Simulation summary

Compound, Space group, Case, Functional, Remark, Result
amorphous indium gallium zinc oxide with an atomic ratio of In:Ga:Zn = 2:1:2, -, "Ga atom (neighbours O at 1.80, 1.83, 1.86 and 1.89 Å; nearest metal Zn at 3.06 Å), quenched sample no. 7, free of defects", r2SCAN, not checked against measurements; a learned potential made the glass, "Ga 1s binding energy shift without final-state effects, relative to the Ga average in the defect-free film 0.09 eV"
a shorted capacitor of polar (Pca21) Hf0.5Zr0.5O2 (111) between Ir(111) electrodes, -, "6 cation planes thick, ordered alloy, fcc Ir strained to fit the film, abrupt single-domain model, polarization counted from cubic fluorite, with 1/2 O added for each outermost cation at its top interface, polarized toward the top interface", PBEsol with a finer k-mesh on r2SCAN+rVV10 geometries, not checked against measurements; includes any change in the interface's reconstruction, uncorrected oxygen incorporation energy at the stoichiometric interface with respect to O2 at 0 K -2.04 eV per O added
monoclinic hafnium dioxide, -, "complex of In replacing Hf and N replacing O, charge +3, spin 1/2, on the O site with 3 Hf at a mean 2.08 Å, about C1 symmetry, nucleus: Hf with 6 O at 2.06 to 2.16 Å and 1 N at 2.43 Å, 2.43 Å from the atom with the most spin", PBEsol on HSE06 geometries, -, net spin within the atom's Voronoi cell -0.002 electrons
diffusion of the interstitial C along the coincidence interface of tetragonal MoSi2(110) with two sheets of graphene, -, "lattice-matched at 4:13 surface cells with a 13.9° twist, mismatch strain of 2.1% and 1.8% taken up by graphene", rev-vdW-DF2, the same calculation in r2SCAN missed its lab check; an idealized interface, "barrier height for diffusive migration along [-111] 1.41 eV; migration barrier in the plane, perpendicular to [-111] 1.41 eV; lowest activation energy for migration along the boundary minus that in the bulk 1.03 eV; migration barrier in the easiest direction minus the bulk's, plus the segregation energy -2.46 eV"
amorphous indium gallium zinc oxide with an atomic ratio of In:Ga:Zn = 1:1:4, -, "Ga atom (bonded to 4 O; 3.92 Å from the defect) at interstitial H (charge -1; as H on metal; nearest metals Zn at 1.6 Å, Zn at 1.7 Å, Ga at 3.0 Å, Ga at 3.1 Å and Zn at 3.6 Å)", LAK on r2SCAN geometries, such values missed their lab check; a learned potential made the glass; usually not the lowest form at this charge, C_Q(⁷¹Ga) 12.6 MHz
Rh, Fm-3m, "randomly placed Ir atoms on Rh sites, 5.8 per 100 lattice sites", PBEsol, -, "RMS atomic displacement from lattice sites 0.00 Å; largest principal strain against the perfect crystal at equal volume, in any cell, uncertain by up to 2 points 0.1 %"
N_O at the 90° head-to-tail (101) DW in tetragonal PbTiO3, -, "charge state -1, defect at fractional coordinates (0, 0.5, 0.5) of the nonpolar parent cell, one defect per 89 Å² of domain wall", PBEsol on r2SCAN+rVV10 geometries, not checked against measurements; a lower bound, intrinsic domain-wall motion barrier (no defect) for the same wall area 0.047 eV
combined attack of H3PO4(aq) and H3O⁺(aq) that cleaves the Si–N bond in silicon nitride modeled as the cluster Si(NHSiH3)F2-NHSiH3, -, "associative mechanism, 3 additional explicit waters, preformed etchant complex at 1 mol/L", ωB97M-V/C-PCM//B3LYP-D4, this method missed its lab check; the vibrations don't confirm a saddle, "relative free energy of TS2 at 25 °C (Si-N cleavage, separated reactants taken as zero) 31.9 kJ mol⁻¹"
"Mo(110), with half a layer of O in threefold hollows (2×1)", -, "O atom (in C13H17HfO; bonded to C and Hf, and to Mo of the surface) of reacted Hf(MeCp)2Me(OMe) (split into C13H17HfO (on Mo and O) and CH3 (on Mo)), coverage 0.55 per nm²", PBEsol ΔSCF on r2SCAN+rVV10 geometries, "its lab check passed, but had no case like this; other products may be lower", "O 1s binding energy (referenced to the Fermi level, calibrated to one measured line) 531.64 eV"
BN, F-43m, "La on B's site, charge +2, no free-carrier scattering", HSE06 (partly with r2SCAN force constants) + T-matrix and Boltzmann transport, "the same calculation in r2SCAN missed its lab check on dopants that give free carriers; the defect's scattering is probably a little low; from a small supercell, whose images affect the defect strongly", lattice thermal conductivity at 300 K for a defect concentration of 1 × 10¹⁷ cm⁻³ 896 W m⁻¹ K⁻¹; phonon thermal conductivity at 300 K and a defect density of 1 × 10¹⁸ cm⁻³ 845 W m⁻¹ K⁻¹; lattice thermal conductivity (LTC) with 1 × 10^19 defects/cm^3 at T = 300 K 644 W m⁻¹ K⁻¹; κL at 300 K with 1 × 10²⁰ defects/cm³ 261 W m⁻¹ K⁻¹
inward oxygen diffusion at NiAl(100) (Al-terminated), -, "initial state: most stable surface site, final state: most stable subsurface site down to 2.15 Å, moving atom: the most weakly adsorbed of 7 O per cell (10.6 nm⁻²), others remain adsorbed", rev-vdW-DF2 + harmonic transition-state theory, "not checked against measurements; the layer reconstructs the surface, and other reconstructions may be lower; metastable, as a structure with a displaced host atom lies lower; a whole plane shifted sideways, so it may depend on the slab's size; rough, as the saddle is mainly a motion of other atoms; the saddle leads to a state with a displaced host atom", decadic logarithm of the 200 °C rate coefficient in s⁻¹ -2.9; decadic logarithm of the 300 °C rate coefficient in s⁻¹ -0.1; decadic logarithm of the 400 °C rate coefficient in s⁻¹ 1.8
"aqueous conversion of [Pt(SO4)2(H2O)2]²⁻ (square planar, singlet, ligand bound by 2 sulfuryl O) to [Pt(SO4)2(H2O)]²⁻ (square planar, singlet, ligand bound by 3 sulfuryl O)", -, "balanced by liquid water; ligand, in any protonation state: sulfate", ωB97M-V/SMD//B3LYP-D4 with no outer waters, not checked against measurements, standard Gibbs free energy change at 25 °C 6.4 kJ mol⁻¹